Computed values

GaAs (gallium arsenide) (#194) by DFT-PBEsol → density of electronic states g(E) within roughly 0.2 eV on either side of the Fermi level 0.433 states/eV per atom, ⟨v_F⟩ 8.955 10⁵ m/s, relative energy vs. the sphalerite-type polymorph 290.7 meV per atom
iridarsenite (iridium diarsenide) (#14) by DFT (LDA) → theoretical minimum direct energy gap 1.080 eV
PtSnS4, sheet by DFT-PBE → mean nearest-neighbour (NN) spacing 2.437 Å, separation of the outermost nuclei along the surface normal 2.810 Å, lattice parameter along the a axis 3.638 Å, b lattice parameter 6.286 Å, mean bond length between the Pt site and its 6 nearest neighbours 2.410 Å
AlBNAs (#187) by vdW-DF-cx → V/N 15.2 Å³ per atom
MgCdTe2 (#156), +1.5% uniaxial strain along [11-20] by DFT (LDA) → lattice parameter along the a axis 4.521 Å, unit-cell parameter c 7.368 Å, ρ 4.936 g/cm³, mean nearest-neighbour (NN) spacing 2.769 Å, minimum first-shell distance around Cd 2.784 Å, distance from cadmium to the furthest atom in its first coordination sphere 2.791 Å
Ba2BiTaO6 (#148) by DFT-PBEsol → lattice parameter along the a axis 6.072 Å, unit-cell parameter c 14.59 Å, ρ 8.133 g/cm³, mean nearest-neighbour (NN) spacing 2.164 Å, minimum first-shell distance around Bi 2.337 Å, distance from bismuth to the furthest atom in its first coordination sphere 2.337 Å
Be12Zr (#139) by DFT-PBE → density of electronic states g(E) within roughly 0.4 eV on either side of the Fermi level 0.190 states/eV per atom
Hf2Cr3CN4 (#166), on the lattice of Hf2Ti3CN4 by DFT-r2SCAN → total magnetic moment per atom 0.87 Bohr magnetons per atom
NiAs-type nickel antimonide, -1% biaxial strain in the (0001) plane by DFT-PBEsol → lattice parameter along the a axis 3.874 Å, unit-cell parameter c 5.127 Å, ρ 8.993 g/cm³, mean nearest-neighbour (NN) spacing 2.571 Å, minimum first-shell distance around Ni 2.563 Å, distance from nickel to the furthest atom in its first coordination sphere 2.578 Å; vs observed: unstrained NiSb (breithauptite, P63/mmc): a = 3.946, c = 5.148 Å; unstrained NiSb (hexagonal, P63/mmc): density 8.74 g/cm³ (298 K)
PbCo2ZrO6 (#123) by PBE+U (remark: doubtful) → total magnetic moment per atom 0.40 Bohr magnetons per atom
wurtzite SiGe by SCAN → V/N 21.3 Å³ per atom
Mg3ZnO4 (#221), +0.5% uniaxial strain along [110] by PBE+D3 → theoretical band gap 2.03 eV